Simulation summary

When Mg5Al (space group P2/m) is calculated with GGA-PBEsol, the mean distance d_avg of the 12 nearest atoms from the Al site is 3.059 Å.